Calculated properties

We ran DD-r2SCAN on the Si-O pair (Si_Al–O_i) in corundum (Al2O3) (in its lowest form at each charge) (remark: not checked against measurements) and found that its (+/-) transition level above the valence band is 4.98 eV, its pressure dependence of the (+1/-1) level above E_V, d(E_T − E_V)/dP is 0 meV/GPa and its pressure dependence of the (+1/-1) level depth below E_C, d(E_C − E_T)/dP is 51 meV/GPa.
When the reaction PH3(g) + H* → PH2* + H2(g) (exchange with a surface group; the two bonds swap partners) at a surface Si atom that is rebonded to a step on Si(001)-(2×1)-H surface with SB steps (rebonded) (4.73 nm² cell) is calculated with transition-state theory on rev-vdW-DF2//r2SCAN+rVV10 (remark: not checked against measurements), the log10 of the rate in s⁻¹ per unoccupied site for gas-phase reactant at 1 Torr crossing the barrier at 400 °C is -10.6, the log10 of the rate in s⁻¹ per unoccupied site for gas-phase reactant at 1 Torr crossing the barrier at 600 °C is -7.4, the log10 of the rate in s⁻¹ per unoccupied site for gas-phase reactant at 1 Torr crossing the barrier at 800 °C is -5.4, the log10 of the rate in s⁻¹ per unoccupied site for gas-phase reactant at 1 Torr crossing the barrier at 1000 °C is -3.9 and the base-10 logarithm of the rate constant (s⁻¹) at 400 °C, with the adsorbed state as the initial state is -2.7.
We ran harmonic transition-state theory on r2SCAN+rVV10//rev-vdW-DF2 on N2 dissociation (N2* → 2 N*) on Ru(0001) with 9.8 preadsorbed NH per nm² (1.02 nm² cell) (remark: the same calculation in rev-vdW-DF2 missed its lab check on clean surfaces' barriers; the layer rearranges into a higher form than its reference, and a lower one may exist; the barrier may be too high, as the path starts above the reactants' lowest state) and found that its log10 of the rate constant of the forward reaction in s⁻¹ at 200 °C is -14.8, its log10 of the rate constant of the forward reaction in s⁻¹ at 300 °C is -10.1 and its log10 of the rate constant of the forward reaction in s⁻¹ at 400 °C is -6.9.
When self-trapped holes (a peroxide at charge +2) in amorphous Ga-Zn oxide (Ga:Zn = 1:2) (on atoms within a few Å of an O site at the top of the valence band, originally bonded to Ga at 1.82 Å, Zn at 1.90 Å, Zn at 1.92 Å, Fermi level at the conduction band minimum, against the perfect film) is calculated with DD-PBE0 (remark: a learned potential made the glass; not checked against measurements, and a related check on crystals missed; one site in one model), the E_form, charge state +2 is 4.87 eV.
We ran B3LYP-D4/C-PCM with 12 explicit outer waters on HfF4(OH)2²⁻ (aq) (octahedral, singlet) and found that its av. Hf–F bond distance is 2.059 Å, its mean Hf–O(hydroxido) bond length is 2.069 Å, its H-bond count with outer waters (solute as donor) is 1 and its number of solute–outer water hydrogen bonds with the solute as acceptor is 8.
We ran optB88-vdW//rev-vdW-DF2 on MoONCl2* → MoOCl2* + N* on the Mo/N-terminated β-Mo2N(001) surface (remark: the same calculation in rev-vdW-DF2 missed its lab check) and found that its activation energy (E_a) relative to the adsorbed reactant state is 1.68 eV.
When the polar Pca2₁ phase of ZrO2 with 12.5 cat.% B and compensating vacancies on 3.12% of O sites (stress-free, one quasi-random Zr28B4O62 cell) is calculated with r2SCAN+rVV10 (remark: not checked against measurements; the polar phase is strongly distorted), the mean electronic dielectric constant is 4.68.
When an O atom (neighbours Ga at 1.84 Å (which has 5 O), Ga at 1.86 Å (4 O), Ga at 2.06 Å (5 O); 2.51 Å from the defect) at interstitial H (charge -1; as H on metal; nearest metals Ga at 1.6 Å, Ga at 2.6 Å, Ga at 3.1 Å, Ga at 3.2 Å and Ga at 3.3 Å) in In-Ga-O in the amorphous phase (In:Ga at. ratio 1:5) is calculated with r2SCAN meta-GGA (remark: such values missed their lab check; a learned potential made the glass; usually not the lowest form at this charge), the oxygen-17 quadrupolar coupling C_Q is 6.60 MHz and the asymmetry parameter of the nuclear quadrupole interaction is 0.59.
We ran r2SCAN molecular dynamics on one impact of a neutral 50 eV Ar atom on reorganized amorphous Si3N4 network with fluorine and NH present (incident along the normal, on a line that passes 1.77 Å from H 0.7 Å above the top and 1.30 Å from N at the top, slab at 0 K, depths below the host's highest atom, negative above it) (remark: the total energy wasn't well conserved; one trajectory, not a mean; a learned potential made the glass) and found that its projectile kinetic energy E_k at time 0.8 fs is 50.01 eV, its projectile kinetic energy E_k at time 5 fs is 49.84 eV, its projectile kinetic energy E_k at time 9.2 fs is 48.63 eV, its projectile kinetic energy E_k at time 13.5 fs is 43.73 eV, its projectile kinetic energy E_k at time 18.2 fs is 34.73 eV and its projectile kinetic energy E_k at time 23.7 fs is 19.10 eV.
We ran ωB97M-V//PBE0-D3(BJ) on the gas-phase reaction Ga(NMe2)2(OH) → Ga(NMe2)(OH) + NMe2 (remark: not checked against measurements) and found that its BDE at 298 K is 299.4 kJ/mol, its free energy change ΔG for the reaction at 298 K, 1 bar is 244 kJ/mol, its free energy change ΔG for the reaction at 500 K, 1 bar is 206 kJ/mol and its free energy change ΔG for the reaction at 700 K, 1 bar is 169 kJ/mol.
When an O atom (neighbours Ga at 1.82 Å (which has 4 O), In at 2.10 Å (5 O), In at 2.13 Å (6 O)) in amorphous InGaZnO4 of low density (4.75 g/cm³) (defect-free, quenched sample 2) is calculated with LAK ΔSCF on r2SCAN geometries (remark: not checked against measurements; a learned potential made the glass), the core-electron binding energy shift ΔCEBE of O 1s from the O mean in the defect-free film is -0.17 eV.
When the reaction Si-O + HCl → Si-Cl + H-O of one molecule with one Si-O bond in hydrogen-free silicon oxycarbide glass with 9 atomic percent carbon (simulated as Si42C10O64) (at one 1.67 Å bond picked as typical, with the attacked Si bonded to 3 O and 1 C, and the leaving O to 2 Si at an angle of 131° to the bond) is calculated with r2SCAN+rVV10 (remark: barely checked against measurements; the glass is a bond-switching model; probably about 0.2 eV too low, to judge by coupled cluster on molecules), the E_TS (vs. free gas + empty glass) is 1.59 eV and the activation barrier ΔE‡ referenced to the molecule's most stable precursor state at the bond is 2.15 eV.
When the reaction Si-N + H2O → Si-OH + H-N of one molecule with one Si-N bond in amorphous Si4O5N2 (at one 1.73 Å bond picked as typical, with the attacked Si bonded to 2 O and 2 N, and the leaving N to 3 Si at angles of 107° and 129° to the bond, before the molecule comes) is calculated with r2SCAN+rVV10 (remark: a learned potential made the glass), the net Bader charge of the silicon atom under attack is 3.18 e and the q_Bader(leaving N) is -2.31 e.
We ran HSE06+rVV10 on r2SCAN+rVV10 geometries on lone Hf atom on a substrate-free pristine 1H-MoSe2 single layer (where it lands, in a periodic sheet of 81 atoms) and found that its HOMO energy relative to the vacuum level on the atom's side is -4.38 eV and its E_LUMO − E_vac (atom side) is -3.66 eV.
We ran r2SCAN+rVV10 on the reaction Ge-S + H2O → Ge-OH + H-S of one molecule with one Ge-S bond in vitreous GeS2 (at one 2.23 Å bond picked as typical, with the attacked Ge bonded to 4 S, and the leaving S to 2 Ge at an angle of 109° to the bond) (remark: a learned potential made the glass) and found that its ZPE-corrected minus uncorrected reaction energy (both measured from the free gas and the empty glass) is 0.02 eV.
We ran HSE06 hybrid DFT on a P dopant on a Dy site (PDy) in C-type Dy2O3 (on the 8a site with 6 O neighbours at a mean 2.28 Å) (remark: the host's gap may be too narrow; 4f levels left out) and found that its (2+/0) transition level above the valence band is 3.34 eV and its (2+/0) transition level below the conduction band is 2.13 eV.
We ran LAK + Boltzmann transport with a constant mean free path on tetragonal Mo5Si3 [I4/mcm] (r2SCAN structure) (remark: the same calculation in r2SCAN missed its lab check) and found that its ordinary Hall coefficient R_0 at 295 K in a weak field parallel to a (negative for electron-like carriers) is -2.23 ×10⁻¹⁰ m³/C, its low-field ordinary Hall coefficient R_H at 295 K for B ∥ c is 1.58 ×10⁻¹⁰ m³/C and its orientationally averaged weak-field ordinary Hall coefficient at 295 K is -0.962 ×10⁻¹⁰ m³/C.
When Sn-substituted Pca2₁ HfO2, 6.25% of cation sites (stress-free, one quasi-random Hf30Sn2O64 cell, single domain, axis 1 the long one and 3 along the polarization as counted from fluorite) is calculated with r2SCAN meta-GGA (remark: not checked against measurements), the piezoelectric strain coefficient d33 is -2.3 pm/V, the piezoelectric strain coefficient d31 is -6.3 pm/V, the piezoelectric strain coefficient d32 is -1.4 pm/V, the piezoelectric strain coefficient d15 is -4.9 pm/V, the piezoelectric strain coefficient d24 is 5.4 pm/V and the effective d33,f of a film clamped by its substrate, along c is -4.08 pm/V.
When an O atom (bonded to 3 Zn at 1.89 to 1.92 Å) in amorphous Ga-Zn oxide (Ga:Zn = 1:5) (defect-free, quenched sample 1) is calculated with HSE06 on r2SCAN geometries (remark: such values missed their lab check; a learned potential made the glass), the oxygen-17 quadrupolar coupling C_Q is 4.58 MHz.
When wurtzite-type AlN with indium substituted on 8.33% of the cation sites ((0001) film at -1% biaxial strain, one quasi-random Al44In4N48 cell, lowest unconstrained path found for polarization reversal in 48 formula units) is calculated with DFT-LDA (remark: not checked against measurements), the polarization reversal barrier is 99.8 meV per formula unit.
We ran HSE06 ΔSCF on r2SCAN+rVV10 geometries on an O atom (in C3H9O3Si; bonded to O and C; accepting an H bond from O) of the adsorbed product of the step O-SiMe3* + O3 → O-SiMe2(OOOMe)* (earlier: SiMe3(NMe2) binds at O-H and loses NMe2 as HNMe2) on α-cristobalite SiO2(101) with 4.9 single silanols per nm² (coverage 0.61 per nm²) (remark: its lab check passed, but had no case like this; the product may have lower forms; less sure, as electrons probably drifted into a level that the hole pulls down) and found that its O 1s core ionization energy (relative to the vacuum level of the surface with no adsorbate, calibrated using one experimental peak) is 540.27 eV and its O 1s binding energy shift relative to the substrate peak is 2.32 eV.
When Ce-doped tetragonal Hf0.5Zr0.5O2 (P42/nmc) with 6.25% of the cation sites substituted (clamped to the polar phase's (111) plane at +3% biaxial strain, in its own lowest orientation, one quasi-random Hf15Zr15Ce2O64 cell) is calculated with DFT-LDA (remark: not checked against measurements; the tetragonal cell is distorted, and is tetragonal only on average), the smallest of the three pseudocubic lattice parameters is 5.076 Å, the intermediate pseudo-cubic cell parameter is 5.112 Å and the longest pseudocubic lattice constant is 5.203 Å.
When a free-standing 1.3 nm thick (0001) film of TaN [P-6m2] (9 atomic layers, both faces Ta-terminated, 300 K, current along [1-100]) is calculated with RPBE on rescaled r2SCAN geometries (remark: not checked against measurements; functionals differ widely on its moments), the ballistic-limit G/W (chemical potential shift Δμ = -0.2 eV) is 11.0 G₀/nm, the ballistic-limit G/W (chemical potential shift Δμ = -0.1 eV) is 10.1 G₀/nm, the ballistic-limit G/W (chemical potential shift Δμ = +0.1 eV) is 7.06 G₀/nm and the ballistic-limit G/W (chemical potential shift Δμ = +0.2 eV) is 5.58 G₀/nm.
When antipolar orthorhombic (Pbca) ZrO2 with Y on 12.5% of the cation sites and compensating vacancies on 3.12% of the O sites, with the dopants filling adjacent cation planes in turn, normal to the polar phase's c axis (stress-free, Zr28Y4O62 cell) is calculated with DFT-LDA, the smallest of the three pseudocubic lattice parameters is 5.050 Å, the intermediate pseudo-cubic cell parameter is 5.087 Å and the longest pseudocubic lattice constant is 5.171 Å.